crystal  space group  method  remark  mixing energy relative to SiC₂N₄ and GeC₂N₄ in the Pn3̄m structure [meV per atom]
SiGeC4N8  P-43m  HSE06  doubtful: the cell and its end members may not have kept one structure  -0.102